PBEsol gives InGaAlBP4 (I-4) a maximum zone-centre vibrational frequency of the computational cell of 623.0 cm⁻¹ and a ΔE_mix vs. I-42m Ga2AlBP4 and I-42m In2AlBP4 of 4.354 meV per atom.
LDA predicts that HfSn3S7Se (P3m1, no. 156) has a hole effective mass (harmonic mean over directions) of 0.521 mₑ.